Calculations on the reaction Al(CH3)I* → AlI* + CH3* on Mo(110) with r2SCAN+rVV10//rev-vdW-DF2 (remark: the same calculation in rev-vdW-DF2 missed its lab check; an adsorbate has partly split; a pose with a barely broken bond is lower; no saddle, as the path falls straight to the products) yield an activation energy along the proposed path, from the adsorbed reactant of 1.15 eV. With r2SCAN+rVV10//rev-vdW-DF2, we obtain for the reaction Mo((CH3)3CN)(N(CH3)2)* → Mo((CH3)3CN)* + N(CH3)2* on Si-terminated hexagonal MoSi2(10-11) (remark: the same calculation in rev-vdW-DF2 missed its lab check; the surface itself rearranges; no saddle, and the path may rise further) an activation energy along the proposed path, from the adsorbed reactant of 0.96 eV. Calculations on AlClI3(a) → AlI3(a) + Cl(a) on NiAl(110)-Al/Ni with rev-vdW-DF2 (remark: this method missed its lab check; an adsorbate has partly split; no saddle was found on the path) yield an activation energy along the proposed path, from the adsorbed reactant of 0.70 eV. With r2SCAN+rVV10//rev-vdW-DF2, we obtain for the decomposition of surface-bound CHOH to surface-bound COH and hydrogen adatom on Rh(211) (remark: the same calculation in rev-vdW-DF2 missed its lab check; no saddle, as the path falls straight to the products; the slab's lower magnetic state isn't used) an activation energy along the proposed path, from the adsorbed reactant of 0.38 eV. Calculations on the reaction Ru(CH3)(Cp)* → Ru(Cp)* + CH3* on Ru(0001) with optB88-vdW//rev-vdW-DF2 (remark: the same calculation in rev-vdW-DF2 missed its lab check; no saddle, as the path falls straight to the products) yield an activation energy along the proposed path, from the adsorbed reactant of 0.33 eV. Calculations on the dissociation step cyclo[C(CH2CH3)(SiH)CHCHCHCH]_ads → CpEt_ads + SiH_ads on the NiSi2(111) slab terminated by Si with rev-vdW-DF2 (remark: this method missed its lab check; no saddle, as the path falls straight to the products) yield an activation energy along the proposed path, from the adsorbed reactant of 0.46 eV. With r2SCAN+rVV10//rev-vdW-DF2, we obtain for Al(CH3)F2* → AlF2* + CH3* on W(110) (remark: the same calculation in rev-vdW-DF2 missed its lab check; no saddle, as the path falls straight to the products; the top lies below the separated reactants or products) an activation energy along the proposed path, from the adsorbed reactant of -0.08 eV and an apparent activation energy along the proposed path, relative to the reactant in the gas phase of -2.32 eV. Calculations on breakdown of RhH(PF3)2 already adsorbed on Al/Rh-terminated RhAl(110) into RhH(PF3)* and PF3* with r2SCAN+rVV10//rev-vdW-DF2 (remark: the same calculation in rev-vdW-DF2 missed its lab check; no saddle, as the path falls straight to the products) yield an activation energy along the proposed path, from the adsorbed reactant of 0.62 eV. With RPBE//rev-vdW-DF2, we obtain for the reaction Hf(HN(CH3)2)(NH2)* → Hf(NH2)* + HN(CH3)2* on Hf/N-terminated HfN(100) (remark: the program warned about an electronic state; no saddle, as the path falls straight to the products) an activation energy along the proposed path, from the adsorbed reactant of 1.13 eV. With optB88-vdW//rev-vdW-DF2, we obtain for the reaction O3* → O2* + O* on Ir(211) (remark: the same calculation in rev-vdW-DF2 missed its lab check; a stray imaginary mode, so a lower structure may lie near; it probably has a faster way to split; no saddle, as the path falls straight to the products) an activation energy along the proposed path, from the adsorbed reactant of 0.00 eV. With rev-vdW-DF2, we obtain for Co(CO)(ads) → Co(ads) + CO(ads) on CoSi(100) with mixed Co/Si termination (remark: this method missed its lab check; no saddle, as the path falls straight to the products) an activation energy along the proposed path, from the adsorbed reactant of 0.41 eV. With RPBE//rev-vdW-DF2, we obtain for the dissociation of adsorbed SiClF into adsorbed SiF and Cl on Si/Ti-terminated C54 TiSi2(131) (a < b < c setting) (remark: no saddle was found on the path) an activation energy along the proposed path, from the adsorbed reactant of 0.01 eV. Calculations on SiFI3* -> SiFI2* + I* on RhSi(011) with the MnP structure, Si-terminated, in the b < a < c setting with r2SCAN+rVV10//rev-vdW-DF2 (remark: the same calculation in rev-vdW-DF2 missed its lab check; no saddle, as the path falls straight to the products) yield an activation energy along the proposed path, from the adsorbed reactant of 0.03 eV and an apparent activation energy along the proposed path, relative to the reactant in the gas phase of -0.89 eV. With RPBE//rev-vdW-DF2, we obtain for the reaction Al(N(CH3)2)F2* → Al(N(CH3)2)F* + F* on Al/Co-terminated CoAl(110) (remark: no saddle was found on the path) an activation energy along the proposed path, from the adsorbed reactant of 0.74 eV and an apparent activation energy along the proposed path, relative to the reactant in the gas phase of -0.37 eV. With RPBE//rev-vdW-DF2, we obtain for SiHF3(ads) → SiF3(ads) + H(ads) on Si-terminated TaSi2(10-12) (remark: no saddle, as the path falls straight to the products) an activation energy along the proposed path, from the adsorbed reactant of 0.39 eV and an apparent activation energy along the proposed path, relative to the reactant in the gas phase of 0.46 eV. Calculations on the dissociation of adsorbed Al(C2H5)Cl into adsorbed AlCl and C2H5 on the Al-terminated Al3Ta(110) surface with rev-vdW-DF2 (remark: this method missed its lab check; no saddle, and the path may rise further; the top lies below the separated reactants or products) yield an activation energy along the proposed path, from the adsorbed reactant of 0.57 eV.